Simulation summary

Task: estimate the LAK result for a neutral Al-on-Sc antisite (site 3 of 3) in Sc3InAl2N6 in Cm (36-atom cell, from the pure elements) (remark: doubtful: it includes the strain energy of another functional's geometry).
Answer: formation energy 1.96 eV

Q: What does rVV10 give for HfSnS4 in C2/c?
A: The electron effective mass is 0.68 m₀.

Q: What does DFT (PBEsol) give for ZrCuSiP in P4/nmm?
A: The cell volume per atom is 14.8 Å³ per atom.

Q: What does rVV10 give for a 2D sheet of BSe in R3m (number of layers: 4) (remark: doubtful)?
A: The EA is 3.42 eV.